DFT (PBEsol) gives a (101) surface slab of TaCu (about 10 Å thick ({221} on the underlying cubic axes), with Ni for the outermost Cu) an average nearest-neighbor distance ⟨dNN⟩ of 2.567 angstrom, a vertical height h between the lowest and highest atoms of 9.342 angstrom and a distance from a substituted site to the nearest host atom in the film of 2.466 angstrom.

r2SCAN meta-GGA predicts that the (100) surface of La2RuZn4 (P4/nmm) (7.1 Å film) has an average nearest-neighbor distance ⟨dNN⟩ of 2.619 angstrom, a geometric slab thickness excluding atomic radii of 6.069 angstrom and a shortest interatomic contact of 2.468 angstrom.

rev-vdW-DF2 predicts that a sheet of InVCGe (R3m) (4 layers) has an average nearest-neighbor distance ⟨dNN⟩ of 2.319 angstrom, a vertical height h between the lowest and highest atoms of 29.59 angstrom and an avg. interlayer spacing of 8.214 angstrom.

DFT (PBEsol) predicts that the rubidium hafnium chloride(10-11) surface (R-3, rhombohedral) (11.6 Å film) has an average nearest-neighbor distance ⟨dNN⟩ of 2.666 angstrom, a geometric slab thickness excluding atomic radii of 8.650 angstrom and a shortest interatomic contact of 2.430 angstrom.

r2SCAN meta-GGA gives the YAu4(100) surface (C2/m, monoclinic) (10.0 Å film) an average nearest-neighbor distance ⟨dNN⟩ of 2.864 angstrom, a geometric slab thickness excluding atomic radii of 8.899 angstrom and a shortest interatomic contact of 2.782 angstrom.

r2SCAN meta-GGA gives the MnCr2TeO8(010) surface (Cmmm, orthorhombic) (9.6 Å film) (remark: not the ground state) an average nearest-neighbor distance ⟨dNN⟩ of 1.909 angstrom, a geometric slab thickness excluding atomic radii of 8.925 angstrom and a shortest interatomic contact of 1.883 angstrom.

DFT (PBEsol) predicts that the U2SbN2(100) surface (I4/mmm, tetragonal) (7.6 Å film) has an average nearest-neighbor distance ⟨dNN⟩ of 2.331 angstrom, a geometric slab thickness excluding atomic radii of 5.492 angstrom and a shortest interatomic contact of 2.185 angstrom.

r2SCAN meta-GGA predicts that the (010) surface of Ag6ZnGa5 (C2/m) (8.7 Å film) has an average nearest-neighbor distance ⟨dNN⟩ of 2.730 angstrom, a geometric slab thickness excluding atomic radii of 7.300 angstrom and a shortest interatomic contact of 2.689 angstrom.

r2SCAN meta-GGA gives the Hf5CuZn4(101) surface (P4/mmm, tetragonal) (9.5 Å film) an average nearest-neighbor distance ⟨dNN⟩ of 2.768 angstrom, a geometric slab thickness excluding atomic radii of 9.292 angstrom and a shortest interatomic contact of 2.697 angstrom.

DFT (PBEsol) gives the (001) surface of C54 TiGe2 (Fddd) (6.5 Å film) an average nearest-neighbor distance ⟨dNN⟩ of 2.639 angstrom, a geometric slab thickness excluding atomic radii of 4.580 angstrom and a shortest interatomic contact of 2.577 angstrom.

r2SCAN meta-GGA gives the K2Pd3Se4(110) surface (Fmmm, orthorhombic) (5.5 Å film) an average nearest-neighbor distance ⟨dNN⟩ of 2.625 angstrom, a geometric slab thickness excluding atomic radii of 4.846 angstrom and a shortest interatomic contact of 2.368 angstrom.

r2SCAN meta-GGA predicts that the La2Ni3Si2(110) surface (C2/m, monoclinic) (10.4 Å film) has an average nearest-neighbor distance ⟨dNN⟩ of 2.445 angstrom, a geometric slab thickness excluding atomic radii of 9.520 angstrom and a shortest interatomic contact of 2.232 angstrom.